Calculated properties

transition-state theory on RPBE//r2SCAN+rVV10 gives the etch step CF4(g) → CF3 (on 1 O) + F (on 1 Ge) (CF4 breaking its C-F bond) on rutile-structured GeO2 (110) surface without adsorbates (1.07 nm² slab model) (remark: not checked against measurements; sensitive to the slab's thickness) a log₁₀ of the barrier-crossing rate (s⁻¹ per free site) from the gas phase at 25 °C and 1 Torr of -38.6, a log₁₀ of the barrier-crossing rate (s⁻¹ per free site) from the gas phase at 250 °C and 1 Torr of -21.2 and a log₁₀ of the barrier-crossing rate (s⁻¹ per free site) from the gas phase at 600 °C and 1 Torr of -11.7.
RPBE on r2SCAN geometries predicts that Y-for-W substitution in amorphous W36Si14N50 (sample mean, one value per site) (remark: not checked against measurements; a learned potential made the glass) has a substitution energy relative to bulk Y and bulk W of -1.92 eV.
optB86b-vdW on r2SCAN geometries predicts that Zr diffusion via vacancies in Ni2Si in Pnma, #62 (Ni-site species + V_Ni pair, cell setting with b < a < c) (remark: not checked against measurements; an upper bound; activation energies built on it missed their lab check) has a migration energy along [100] of 1.73 eV, an upper bound on Em for in-plane migration in (001) of 1.87 eV, an upper bound on the 3D migration barrier of 2.03 eV and a maximum saddle-point energy of the dopant-moving jumps, with the lowest dopant–vacancy pair as zero of 1.66 eV.
r2SCAN+rVV10 gives the reaction O-H* + (O)2SiHCl* → (O)3SiH* + HCl (later ligand exchange; following O-H* + SiHCl3 → O-SiHCl2* + HCl and then O-H* + O-SiHCl2* → (O)2SiHCl* + HCl; the grafted Si is bonded to two O of the surface) on hydroxylated α-Al2O3(0001), with 15.3 bridging OH per nm² (1.37 nm² cell) (remark: this method missed its lab check on barriers; the saddle covers only part of the step) an activation energy of 0.75 eV and an overall energy barrier including desorption (largest rise from any state to a later one) of 0.89 eV.
LDA on r2SCAN+rVV10 geometries gives a freestanding ZrO2 membrane with (001) faces and 6 cation layers, derived from the antipolar orthorhombic Pbca polymorph (hkl for a 10.1 × 5.3 × 5.1 Å cell, adsorbate-free, 2 Zr → Gd substitution + 1 O vacancy per 53 Å² cell, Gd in cation layer 2 (surface = 1)) (remark: not checked against measurements) a dissolution energy of bixbyite Gd2O3 with displaced host cations forming monoclinic ZrO2 of -0.439 eV per Gd and a doping-induced change in the vacuum level difference (dopant-side surface minus opposite surface) of 1.03 eV.
RPBE on r2SCAN geometries gives Nb diffusion via vacancies in IrAl in Pm-3m, #221 (Ir-site substitutional–vacancy pair, vacancy also on the Ir site) (remark: not checked against measurements) an Eb(solute–vacancy), with Eb > 0 for attraction of -0.01 eV.
rev-vdW-DF2 predicts that the band of the Si-O stretch of O bonded to Si and W (mixed with the W-O stretch of O bonded to Si and W; one mode per cell) at the reacting site after the step O-SiMe3* + WF6 → O-WF5* + SiMe3F (earlier: SiMe3(NMe2) binds at O-H and loses NMe2 as HNMe2) on (101)-oriented alpha-cristobalite SiO2 with 4.9 Q3 Si-OH surface sites per nm² (A_cell = 1.6 nm²) (remark: not checked against measurements; the product may have lower forms) has an IR band intensity per simulation cell (electric field along the surface normal) of 560 km/mol.
PBEsol on r2SCAN geometries gives a single Ni impurity atom in a bond-switched amorphous SiO2 network at ordinary density (q = +1, EF = Eg/2 above the VBM, average of the lowest-energy sites of all cells) (remark: not checked against measurements; the glass is a bond-switching model) a heat of solution relative to bulk Ni of 2.97 eV and a solution energy (atomic Ni reference) of -2.49 eV.
LAK on r2SCAN geometries predicts that an In atom (bonded to 6 O; 3.72 Å from the defect) at an O vacancy (charge 0; the missing O was bonded to 2 In and 2 Ga; nearest metals Ga at 1.7 Å, In at 1.9 Å, Ga at 2.6 Å, In at 2.7 Å and Ga at 3.6 Å) in In-Ga-Zn oxide (amorphous, 2:3:1 metal atomic ratio) (remark: such values missed their lab check, which had only other elements; a learned potential made the glass) has a ¹¹⁵In quadrupolar coupling constant C_Q of -297 MHz.
RPBE on rescaled r2SCAN geometries predicts that O trapped at a vacancy of N in TiTaN2 in I41/amd (O next to 3 Ta and 3 Ti and 2 N, including the vacancy's formation, O taken from O2 gas, removed N referred to the pure element) (remark: not checked against measurements; the real crystal is probably full of vacancies, unlike this ideal one) has a solution energy E_sol excluding zero-point energy of -1.35 eV and a ZPE-corrected solution energy (ZPE from r2SCAN) of -1.33 eV.
PBEsol on r2SCAN geometries gives Sn diffusion via vacancies in Ti2CN in I4_1/amd, #141 (alloy with ordered site occupancy, diffusing atom at a Ti lattice site, forming a pair with a missing Ti atom) (remark: not checked against measurements; activation energies built on it missed their lab check) a migration energy for three-dimensional diffusion of 4.45 eV and a maximum saddle-point energy of the dopant-moving jumps, with the lowest dopant–vacancy pair as zero of 2.37 eV.
CCSD(T)//ωB97X-D3(BJ) gives the reaction SiCl(CH3)2(N(CH3)2)(g) + HCl(g) → SiCl2(CH3)(N(CH3)2)(g) + CH4(g) (remark: the same calculation in ωB97M-V missed its lab check on activation energies) an activation enthalpy at 298 K relative to the separated reactants on the singlet surface of 162.6 kJ mol⁻¹.